Simulation summary

Al2 As5 In3 (space group C2/m) | DFT-PBEsol | calculated band gap 0.0 eV
W1 Zn3 Zr4 (space group P4/mmm), (110)-oriented surface, 9.5 Å thick film | HSEsol | calculated band gap 0.0 eV
La2SbSe (space group R-3m) | DFT (r2SCAN) | calculated band gap 0.0 eV
Al2 C3 N1 O2 Ti8 (space group Cm) | hybrid DFT (HSE06) | calculated band gap 0.0 eV
strontium tellurate (SrTeO4) (space group P2/c), (010)-oriented surface, 12.1 Å thick film | HISS+SOC | calculated band gap 4.8 eV
Cd1 Hg2 Se5 Zn2 (space group Imm2), (100)-oriented surface, 6.2 Å thick film | r2SCAN+rVV10 | calculated band gap 1.1 eV
Ag2 Ca1 N2 Rh2 Sr3 (space group Fmmm) | hybrid DFT (HSE06) | calculated band gap 0.0 eV
Mo1 Ta2 Ti6 (space group P-3), (0001)-oriented surface, 5.6 Å thick film | hybrid DFT (HSE06) | calculated band gap 0.0 eV
ZrMo4 (space group I4/m), (100) surface, 3.6 Å film | HSEsol | calculated band gap 0.0 eV
Nb5 Se2 (space group I4/mmm), sheet, 1L | HSE06+D3(BJ) | calculated band gap 0.0 eV
Nb2VC2 (space group C2/m), (001) surface, 11.0 Å film | hybrid DFT (HSE06) | calculated band gap 0.0 eV
B1 Ga1 Ta4 (space group P4/mcc) | hybrid DFT (HSE06) | calculated band gap 0.0 eV
Ag2Te2Se (space group C2/m), (001) surface, 17.1 Å film | HISS | calculated band gap 0.0 eV
Hf1 Mo1 N6 Nb3 Zr1 (space group Amm2) | TM | calculated band gap 0.0 eV
Ba4Si2Te7S (space group Pm) | DFT (LDA) | calculated band gap 1.4 eV
Ba4 S1 Se3 (space group R-3m), (11-20)-oriented surface, 4.6 Å thick film | DFT (LDA) | calculated band gap 3.0 eV
In1 La6 Zn1 (space group I4/mmm), (100)-oriented surface, 5.3 Å thick film | hybrid DFT (HSE06) | calculated band gap 0.0 eV
Ga4AlAs4Sb (space group R3m), (11-20) surface, 8.1 Å film | DFT-PBEsol | calculated band gap 0.8 eV
Al1 As1 Ga1 Sb1 (space group P1) | r2SCAN0 (remark: doubtful) | calculated band gap 1.6 eV
Pt1 Ta1 (space group P4/mmm), (101)-oriented surface, 4.6 Å thick film | hybrid DFT (HSE06) | calculated band gap 0.0 eV [observed: bulk Pt1 Ta1 (phase not stated): band gap = 0 eV (a metal, no gap)]
Pd4AuSn (space group C2/m), (110) surface, 10.7 Å film | hybrid DFT (HSE06) | calculated band gap 0.0 eV
InGaNAs (space group R3m), (11-20) surface, 9.3 Å film | DFT-PBEsol | calculated band gap 0.2 eV
rhombohedral sodium azide, (10-10)-oriented surface, 7.4 Å thick film | DFT-PBEsol | calculated band gap 1.4 eV
Co1 Pt2 Rh12 (space group I4/m) | HSE12s | calculated band gap 0.0 eV
BaMgCu (space group P4/nmm), (101) surface, 7.8 Å film | hybrid DFT (HSE06) | calculated band gap 0.0 eV
Fr1 K2 Nb1 O4 (space group I-42m), (100)-oriented surface, 16.2 Å thick film | HISS | calculated band gap 5.0 eV
Pb2 Sr1 Te3 (space group P-3m1), (11-20)-oriented surface, 6.9 Å thick film | GW (G₀W₀@r2SCAN) | calculated band gap 1.3 eV
In1 La2 Pd6 (space group P-3m1), (10-11)-oriented surface, 3.9 Å thick film | hybrid DFT (HSE06) | calculated band gap 0.0 eV
Ba1 Cu1 P1 S4 (space group I-4), (100)-oriented surface, 16.9 Å thick film | HISS | calculated band gap 3.8 eV
Hf1 N4 Ti1 Zr2 (space group P4mm), (110)-oriented surface, 4.5 Å thick film | hybrid DFT (HSE06) | calculated band gap 0.0 eV
In4Se3S (space group Pm), sheet, 2 layers | HSE06+D3 | calculated band gap 1.9 eV
Nb6NiCu (space group I4/mmm), (100) surface, 11.6 Å film | HISS | calculated band gap 0.0 eV